DFT results

At the DFT (r2SCAN) level, mercury replacing gold (next to 4 Ag and 8 Au) in Au5Ag4 (I4/mmm) (1 in every 15 substituted) shows a near-Fermi-level density of states (DOS, window half-width ≈ 0.4 eV) of 0.294 states/eV per atom.
According to hybrid DFT (HSE06), cobalt replacing tantalum in tantalum heminitride (Ta2N) (P-31m) (1 in every 18 substituted) has a near-Fermi-level density of states (DOS, window half-width ≈ 0.4 eV) of 0.258 states/eV per atom, a spin polarisation in the vicinity of the Fermi level of -2.94 %, a net spin magnetization integrated over the cell of 2.752 μB and a largest atomic spin magnetic moment of 2.308 μB.
According to MS0, ruthenium replacing iridium (site 1 of 2) in Ir2Si (Pnma) (1 in every 16 substituted) has a near-Fermi-level density of states (DOS, window half-width ≈ 0.4 eV) of 0.439 states/eV per atom.
According to hybrid DFT (HSE06), iron replacing cobalt in CoPtNi2 (I4/mmm) (1 in every 8 substituted) has a near-Fermi-level density of states (DOS, window half-width ≈ 0.4 eV) of 0.282 states/eV per atom, a spin polarisation in the vicinity of the Fermi level of -29.59 %, a net spin magnetization integrated over the cell of 36.61 μB and a largest atomic spin magnetic moment of 3.588 μB.
At the DFT-PBEsol level, Pd substituting for Ti in Ti2InN (P63/mmc) (1 in 16) shows a near-Fermi-level density of states (DOS, window half-width ≈ 0.4 eV) of 0.486 states/eV per atom.
According to rMS-RPBEl, a neutral Fe vacancy in Fe2Pd (Fd-3m) (24-atom cell) has a near-Fermi-level density of states (DOS, window half-width ≈ 0.4 eV) of 0.643 states/eV per atom, a spin polarisation in the vicinity of the Fermi level of -45.35 %, a net spin magnetization integrated over the cell of 44.65 μB and a largest atomic spin magnetic moment of 2.935 μB.
According to DFT (LDA), Bi substituting for Ni in B20 NiSi (P213) (1 in 16) (remark: doubtful: the average over energy may be far from the value at the Fermi level itself, and can even change the other way) has a near-Fermi-level density of states (DOS, window half-width ≈ 0.4 eV) of 0.396 states/eV per atom.
At the r2SCAN-L level, L21 TiMn2Al (remark: doubtful) shows a near-Fermi-level density of states (DOS, window half-width ≈ 0.4 eV) of 0.597 states/eV per atom, a spin polarisation in the vicinity of the Fermi level of -77.72 % and a largest atomic spin magnetic moment of 1.912 μB.